Simulation summary

amorphous InGaZnO4 of low density (4.75 g/cm³), O atom (of a hydroxyl; neighbours Zn at 2.00 Å (which has 4 O), Zn at 2.01 Å (4 O), Zn at 2.06 Å (4 O); H at 0.998 Å; 1.0 Å from the defect) at interstitial H (charge -1; as a hydroxyl; nearest metals Zn at 2.4 Å, Zn at 2.4 Å, Zn at 2.5 Å, Zn at 2.5 Å and Ga at 2.6 Å) by LAK on r2SCAN geometries (remark: such values missed their lab check; a learned potential made the glass; it may ionize in a larger cell; metals trap two of the electrons, and in HSE06 such forms are almost never as stable as charge +1) -> oxygen-17 quadrupolar coupling C_Q -4.98 MHz, asymmetry parameter η of the electric field gradient tensor 0.57
amorphous SiO2 with 4.1×10¹⁴ OH/cm², reaction O-[C3H9Si]* + ZrCl4 → O-ZrCl3* + [C3H9Si]Cl at a full inhibitor layer of (dimethylamino)trimethylsilane (bound by SiMe3(NMe2) + H* → SiC3H9* + C2H7N; 2.8 per nm²), lateral cell area 1.45 nm², under 10 Pa of gas by transition-state theory on optB88-vdW//r2SCAN+rVV10 (remark: not checked against measurements; one patch of a glass that a learned potential made; the slab has a lower form; with estimated vibrations) -> log10 of the rate constant from the adsorbed state in s⁻¹ at 250 °C -4.4
free-standing (100) slab of tetragonal (P42/nmc) Hf0.5Zr0.5O2 with 3 cation layers, clean slab, Hf and Zr on alternating planes, indexed to a 3.6 × 3.6 × 5.2 Å bulk cell by r2SCAN+rVV10 (remark: not checked against measurements; the film left that phase as it relaxed, and what it became depends on the search) -> surface excess energy per unit area relative to the parent crystal, averaged over both sides 1.726 J/m², energy difference E − Em (m: bulk monoclinic P21/c phase) 1426.9 meV per cation, magnitude of the vacuum-level offset between the two faces 0.10 eV
hydroxylated bixbyite In2O3(111), with 3.4 bridging OH per nm², after replacing 3.4 OH per nm² by Br, 1.78 nm² cell by r2SCAN+rVV10 (remark: from a provisional projection) -> ICOHP(Br-In), mean for added Br bonded to 2 In -2.87 eV, mean ICOBI per Br–In bond, added Br with 2 In neighbors 0.43
amorphous MoO3 with 4.1 × 10¹⁴ OH/cm² (model of Mo native oxide), reaction O-H* + Hf(NMe2)4 → O-Hf(NMe2)3* + HNMe2 (Hf(NMe2)4 = tetrakis(dimethylamido)hafnium) at a full inhibitor layer of aniline (bound by aniline + OH* → C6H6N* + H2O; 2.7 per nm²), less one molecule per cell,, lateral cell area: 1.46 nm² by r2SCAN+rVV10 (remark: not checked against measurements; one patch of a glass that a learned potential made) -> reaction energy to the adsorbed products, relative to the separated reactants -2.96 eV, energy of the separated products relative to the separated reactants -2.08 eV
Al/Nb co-substituted Pca2₁ Hf0.5Zr0.5O2 (Al on 12.5% of cation sites, Nb on 12.5% of cation sites), stress-free, Hf12Zr12Al4Nb4O64 SQS supercell, one configuration by DFT-LDA (remark: not checked against measurements) -> a-axis length 5.196 angstrom, cell parameter b 4.918 angstrom, c lattice parameter 4.966 angstrom
aqueous silicon–silicon bond oxidation in the SiF3–Si(SiH3)3 cluster model of Si with peracetic acid as the oxidizer, multistep oxidation in 1 M etchant with 3 extra explicit solvent waters by LC-ωPBE-D3(BJ)/SMD//B3LYP-D4 (remark: this method missed its lab check) -> activation free energy at 25 °C (largest rise from the reactants or any earlier minimum) 66.2 kJ/mol, log10 of the per-bond transition state theory rate in s⁻¹ at 25 °C in 1 M etchant 1.2
V3Ta2Si in P63/mmc, r2SCAN-optimized geometry by r2SCAN + Boltzmann transport with a constant mean free path (remark: not checked against measurements) -> [ρ(B) − ρ(0)]/ρ(0) (orbital, B ⊥ J, mean of three axes, Bλ = 100 T nm) 3.0 %, [ρ(B) − ρ(0)]/ρ(0) (orbital, B ⊥ J, mean of three axes, Bλ = 1000 T nm) 54 %, longitudinal orbital MR (three-axis average, field × mean free path = 100 T nm) 1.2 %, longitudinal orbital MR (three-axis average, field × mean free path = 1000 T nm) 21 %
single hafnium solute atom on a substitutional site 4.0 Å below the (110) surface of rhodium by r2SCAN+rVV10 on rescaled rev-vdW-DF2 geometries (remark: the same calculation in rev-vdW-DF2 missed its lab check on pure metals) -> Hf_Rh defect formation energy with chemical potentials from solid Hf and solid Rh -2.82 eV, E_seg (vs. equivalent site 5.2 Å deep, negative when this site is preferred) -0.15 eV
intact O2 molecule in the interstitial space of amorphous In–Ga–Zn oxide (In/Ga/Zn = 1/3/6), Fermi level at the bottom of the conduction band, with O2 gas as the reference state by HISS (remark: a learned potential made the glass; not checked against measurements, and a related check on crystals missed; without dispersion) -> σ(E_f) across void-adjacent sites for q = 0 0.42 eV, σ(E_f) across void-adjacent sites for q = -1 0.32 eV, σ(E_f) across void-adjacent sites for q = -2 0.47 eV
N atom at the [1-100]-axis symmetric tilt grain boundary on the (11-24) plane of hcp Ru, one solute per 0.65 nm² of boundary area by DFT (r2SCAN) (remark: not checked against measurements; the host has moments that may be an artifact) -> E_seg^FS of an interstitial solute from bulk Ru, solute kept at its as-cleaved position (negative = bound) -2.73 eV
substitutional Si_Zr in a TiN(111)/o-Hf0.5Zr0.5O2/TiN(111) stack, distance 2.1 Å to the electrode's outermost atomic plane, interface 1, bonds to 6 O, 6.3×10¹³ cm⁻² by DFT (r2SCAN) (remark: one site in one model; the defect moves or rebonds away from this site; includes another atom's leaving its site; includes a wider rearrangement of the stack; far spins add noise; not checked against measurements) -> formation energy with the Fermi level aligned to that of the electrode, using Si and hcp Zr as reference states 1.28 eV
gas-phase ion-pair formation e⁻ + RhMeF → RhMe⁺ + F⁻ + e⁻ by ωB97M-V//ωB97X-D3(BJ) (remark: not checked against measurements) -> thermodynamic threshold energy at 0 K 8.23 eV
anosovite-type tantalum(V) nitride, substitutional iron on the tantalum site, Wyckoff 4c, coordination shell 6 × N, avg. distance 2.08 Å, μ − μ(element) = 0 eV for Fe and -1.68 eV for Ta by r2SCAN with HSE06 band edges (remark: not checked against measurements) -> formation energy at the VBM for charge state +4 0.00 eV, formation energy at the VBM for charge state +3 1.82 eV, formation energy at the VBM for charge state +2 2.39 eV, formation energy at the VBM for charge state 0 4.61 eV, formation energy at the VBM for charge state -1 5.25 eV, formation energy at the VBM for charge state -2 6.19 eV
B-Ta2O5 in C2/c, Mo on Ta's site by DD-RSH-CAM (remark: a charge may not be stable) -> lowest thermodynamically stable charge state -3 e
Si0.5Ge0.5(100)-(2×1), with one H on each dimer atom, reaction Si-H* + SiH4 → Si-SiH3* + H2, 1.22 nm² cell, gas at 10 Pa by transition-state theory on r2SCAN+rVV10 (remark: this method missed its lab check on sticking probabilities; one random arrangement of the alloy; other bonds change too; with estimated vibrations) -> log10(ν / s⁻¹) of the reaction out of the adsorbed state at 250 °C 12.1, log10 of the rate constant from the adsorbed state in s⁻¹ at 250 °C -9.9